Computed values

Q: What does PBE0@PBE give for 14H-carborundum (space group P3m1, no. 156) ((10-10)-plane biaxial strain: -1.5%)?
A: The calculated lowest direct band-gap energy E_dir is 4.566 eV.
When unstrained SiC (cubic, F-43m) is measured, the smallest direct gap is 6.0 eV (300 K).